Compound & Space group & System & Functional & Result \\
\hline
Co$_2$NiIr & P2/m, monoclinic & - & DFT (r2SCAN) & E$_f$ 0.0 eV/atom \\
Pd$_{12}$Sn$_3$Te & P4/mmm, tetragonal & 119Sn Mössbauer effect & DFT (r2SCAN) & mean isomer shift δ with respect to CaSnO$_3$ or SnO$_2$ 1.68 mm/s \\
PoS2 & C2/m & - & r2SCAN+rVV10 & electron band mass 0.52 mₑ \\
La$_2$Sc$_2$Ge$_2$H & I4/mmm, tetragonal & - & DFT (r2SCAN) & R at λ = 450 nm 42 %; R at λ = 550 nm 45 %; R at λ = 633 nm 46 %; R at λ = 650 nm 47 % \\
MgRhGe & I4/mmm, tetragonal & - & DFT (r2SCAN) & ρλ along the worst axis 23.3 ×10⁻¹⁶ Ω m² \\
Rb$_4$RuO$_4$ & I4/m, tetragonal & - & r2SCAN shifted to the HSE06 gap & index of refraction at 589 nm for light polarized perpendicular to the c-axis 2.13; c-axis refractive index at 589 nm 1.82 \\
La2AgAuGe2 & P3m1 & - & DFT (r2SCAN) & CIELAB lightness L* 74; a* coordinate in CIELAB color space 5; yellowness (b*) 1; colour coordinate C* (CIELAB) 5 \\
Ca$_3$GeBr$_2$ & Immm, orthorhombic & - & r2SCAN+rVV10 & energy above the ground-state hull 18 meV atom⁻¹; crystal binding energy relative to isolated atoms 3.78 eV/atom; D$_{calc}$ 3.43 g/cm3 \\
FrAmCl$_6$ & R-3m, rhombohedral & - & r2SCAN+rVV10 shifted to the HSE06 gap & index of refraction at 589 nm for light polarized perpendicular to the c-axis 2.46; c-axis refractive index at 589 nm 2.72 \\
C$_4$H$_6$DyFO$_6$ & C2/m, monoclinic & - & r2SCAN+rVV10 & dysprosium 5d occupation number per atom 1.1; VBM-referenced center of mass of the occupied Dy 5d partial DOS -3.62 eV; hydrogen 1s occupation number per atom 0.6; VBM-referenced center of mass of the occupied H 1s partial DOS -5.20 eV; carbon 2p occupation number per atom 2.3; VBM-referenced center of mass of the occupied C 2p partial DOS -5.23 eV \\
aluminium selenide (Al$_2$Se$_3$) & P3m1, trigonal & - & r2SCAN+rVV10 & aluminum 3p occupation number per atom 1.7; selenium 4p occupation number per atom 4.6; VBM-referenced center of mass of the occupied Se 4p partial DOS -2.59 eV \\
GaSiTe$_4$ & I-4, tetragonal & - & r2SCAN+rVV10 & bare plasma frequency ω$_{pl}$ 2.64 eV; rms Fermi velocity ⟨v_F²⟩^(1/2) 2.86 ×10⁵ m/s; ρ$_0$ × λ 22.5 ×10⁻¹⁶ Ω m²; ħω_p,min 2.54 eV; highest plasma frequency ω$_p$ in any direction 2.83 eV; resistivity–mean free path product along the best axis 19.9 ×10⁻¹⁶ Ω m² \\